Calculated properties

NaMoO3 in Pm-3m by GGA-PBEsol -> frontier d-band width W 4.03 eV, magnitude of the largest tight-binding hopping matrix element of the frontier d bands 0.447 eV, spread in frontier d-orbital energies εd 0.00 eV, Hubbard parameter U of the frontier d bands in the constrained random-phase approximation 2.8 eV, JH (cRPA, frontier d bands) 0.29 eV, correlation strength U/W of the frontier d bands from constrained RPA 0.70